Computed values

We ran DFT-r2SCAN on Mn2VNb (Fm-3m) (remark: doubtful: a missing or small moment may come from starting with too little spin, or none) and found that its density is 8.138 g/cc, its mean NN distance is 2.562 Å, its lattice parameter a is 5.916 Å and its average Mn-site bond length (8 nearest neighbors) is 2.562 Å.
We ran DFT-HSE06 on AsTaO4 (Cm) and found that its density is 6.290 g/cc, its mean NN distance is 1.847 Å, its lattice parameter a is 10.84 Å, its b lattice parameter is 3.893 Å, its unit-cell parameter c is 4.027 Å and its interaxial angle β in the conventional cell is 96.54 degrees.